Crystal	Space group	Theory	max. polar LO freq. [cm-1]
orthorhombic YInTe3	#40	r2SCAN and r2SCAN+rVV10	201
tetragonal Rb3Mn2Cl7	#139	r2SCAN+U+rVV10 and HSE06	294
2H-MoSeS	P63mc	r2SCAN and r2SCAN+rVV10	442
Ca5V3O12F	P-1	r²SCAN	937
hexagonal Dy3WO6(BO3)	#173	r²SCAN	1384
rhombohedral CaLa2HfO6	#146	r²SCAN	669
triclinic CoTi(PO4)2	#2	r2SCAN+U and HSE06	1300
LuTiO3 perovskite	-	r2SCAN+U and HSE06	710
monoclinic Cu2SiSe3	#9	r²SCAN	445
paracelsian (BaAl2Si2O8)	-	r²SCAN	1129
RbHo2Cu3S5	Cmcm	r²SCAN	349
tetragonal CrSnRuO6	#102	PBEsol+U	721